{"compound": "α-cristobalite SiO2(101) with 4.9 single silanols per nm²", "system": "C atom (in a molecule with no bond to the surface; bonded to 3 H and C; C-C 1.52 Å) of intact adsorbed Hf(NEtMe)4, coverage 0.61 per nm²", "method": "r²SCAN on r²SCAN+rVV10 geometries", "remark": "at best metastable, as a reacted form is lower", "Bader charge of C (ground state) [e]": -0.04, "Bader charge of C (with the core hole, counting its charge) [e]": -1.12, "adsorbate's gain of Bader electrons with the core hole (which overstates the charge transfer)": 0.06}